Computed values

With the study of a defect (r2SCAN, against HSE06's band edges), we obtain for interstitial H in La2SeS2 (space group Pnma) a formation energy of the defect with the Fermi level at mid-gap, under growth conditions that favour it of 0.98 eV.
Calculations on Cs2PbF6 (space group P-3m1) with DFT-r2SCAN yield an average volume per atom of 19.9 Å3/atom.